DFT results

1. Mg₂Cd₃ZnS₆ (P3m1), Cd-site In (site 1 of 3), 1 of 12 replaced: LDA (remark: doubtful: the moment doesn't fit the electron count, so bands are partly filled on this k-mesh) M_tot per cell 0.564 Bohr magnetons, maximum site-projected spin moment 0.164 Bohr magnetons
2. Tl2PbHfSe4 (C2/c), neutral Pb-on-Tl antisite, 32-atom cell: PBEsol (remark: doubtful) M_tot per cell 0.304 Bohr magnetons, maximum site-projected spin moment 0.047 Bohr magnetons
3. Sr3InCrO6 (R-3c), Tl substituting for In, 1 in 4: r2SCAN (remark: not the ground state) M_tot per cell 12 Bohr magnetons, maximum site-projected spin moment 2.543 Bohr magnetons
4. FePd₂O₆, neutral Fe vacancy defect in a sheet, supercell size: 36 atoms: PBEsol+SOC M_tot per cell 9.988 Bohr magnetons, maximum site-projected spin moment 2.048 Bohr magnetons, maximum on-site orbital magnetic moment (absolute value) 0.039 Bohr magnetons
5. Ag₂FeGeSe₄ (Pm), Ge-site Sb, 1 of 4 replaced: r2SCAN+rVV10 (remark: doubtful: the moment doesn't fit the electron count, so bands are partly filled on this k-mesh) M_tot per cell 0.869 Bohr magnetons, maximum site-projected spin moment 3.433 Bohr magnetons
6. TaMnTe₂, neutral Te vacancy defect (4-fold site) in a sheet, supercell size: 32 atoms: HSEsol (remark: doubtful: the k-mesh, or the interpolation on it, may be too coarse) M_tot per cell 19.97 Bohr magnetons
7. Cs₄CdNi₃F₁₂ (R-3m), Ni-site Pt (site 1 of 2), 1 of 6 replaced: PBEsol (remark: doubtful: the cell isn't fully relaxed) M_tot per cell 12 Bohr magnetons, maximum site-projected spin moment 1.661 Bohr magnetons
8. β-barium orthotitanate, Ti-site Rh, 1 of 4 replaced: GAM M_tot per cell 0.999 Bohr magnetons, maximum site-projected spin moment 0.535 Bohr magnetons